Computed values

When lead(II) metavanadate (PbV2O6) [No. 162] is calculated with HSE06, the lattice constant a is 4.963 Å, the lattice constant c is 5.355 Å, the density is 5.889 g/cm³ and the mean distance to the nearest neighbour is 1.932 Å. Measurements on PbV2O6 (Pnma) find a density of 5.88 g/cm³.
We ran r2SCAN+D3(BJ) on Ta8SeS3 [No. 107] (pressure: 6 GPa) and found that its lattice constant a is 4.657 Å, its lattice constant c is 18.20 Å, its density is 13.65 g/cm³, its mean distance to the nearest neighbour is 2.577 Å, its shortest distance from Se to its first shell of neighbours is 2.605 Å and its longest distance from Se to its first shell of neighbours is 3.298 Å.